First-principles data

We ran TM on Te substituting for Sb in SrMn2Sb2 (space group P-3m1) (1 in 12) (remark: doubtful) and found that its net spin magnetisation per cell is 0.191 Bohr magnetons and its maximum spin magnetic moment on a single atom is 4.083 Bohr magnetons.
We ran r2SCAN on Ti3CuPt2 intermetallic (space group P4/mmm) and found that its stiffness matrix element C33 is 263.5 GPa, its stiffness matrix element C44 is 103.7 GPa, its Poisson's ratio (Hill) is 0.331, its polycrystalline longitudinal sound velocity is 5.016 km s⁻¹, its polycrystalline transverse sound velocity is 2.519 km s⁻¹ and its Debye temperature from elastic wave velocities is 341.8 K.